Q: What does rev-vdW-DF2 give for the band of the symmetric N-C stretch of CH3 bonded to N (one mode per cell) at the reacting site after the step O-H* + O-Hf(C5H5)(NMe2)2* → (O)2Hf(C5H5)(NMe2)* + HNMe2 (earlier: HfCp(NMe2)3 binds at O-H and loses NMe2 as HNMe2) on amorphous SiO2 with 4.1 OH per nm² (1.5 nm² cell) (remark: such values missed their lab check in r2SCAN+rVV10; one small patch, and a learned potential made the glass; the product may have lower forms)?
A: The harmonic frequency is 904 cm⁻¹.

Q: What does r2SCAN+rVV10 give for a loss peak (mostly the Si-H stretch of SiH bonded to three Si) in the infrared difference spectrum (after less before, reacting groups only, field normal to the surface, 20 cm-1 line width) of the step Si-H* + Hf(MeCp)2Me(OMe) → Si-Hf(MeCp)2(OMe)* + CH4 on H–Si(100)(2×1) with one Si–H bond per dimer atom (1.2 nm² supercell) (remark: the product may have lower forms)?
A: The harmonic frequency is 2161 cm⁻¹.

Q: What does r2SCAN+rVV10 give for the band of the Hf-N stretch of NH2 bonded to Hf (mixed with the rock of NH2 bonded to Hf and Si; one mode per cell) at the reacting site after the step N-HfCl3* + NH3 → N-HfCl2(NH2)* + HCl (earlier: HfCl4 binds at N-H and loses Cl as HCl) on β-Si₃N₄(0001) covered with NH₂ (6.0 nm⁻²) and NH (6.0 nm⁻²) (1.5 nm² supercell) (remark: such values missed their lab check in r2SCAN+rVV10; the product may have lower forms; less sure, as it couples to atoms that were held)?
A: The harmonic frequency is 505 cm⁻¹.

Task: estimate the GGA-PBEsol result for the band of the O-H stretch of hydrogen-bonded OH bonded to two Hf (2 modes per cell) at the reacting site before the step O-H* + ZrCl4 → O-ZrCl3* + HCl on hydroxylated (1̄11) surface of monoclinic HfO₂ with 2.3 terminal OH/nm² and 2.3 bridging OH/nm² (1.3 nm² supercell) (remark: such values missed their lab check in r2SCAN+rVV10).
Answer: intensity-weighted average harmonic wavenumber 2686 cm⁻¹